{"compound": "TaNbCN", "space_group": "R3m", "system": "+2% biaxial strain parallel to (10-10), zero out-of-plane strain", "method": "PBEsol", "mean distance to the nearest neighbour [Å]": 2.192, "shortest distance from Nb to its first shell of neighbours [Å]": 2.180, "longest distance from Nb to its first shell of neighbours [Å]": 2.352}